Calculations on SiF2I2 on Si-terminated tetragonal WSi2(112) with rev-vdW-DF2 yield a longest intra-adsorbate F-Si bond length of 1.60 Å and a length of the Si–I bond in the adsorbed state of 2.44 Å.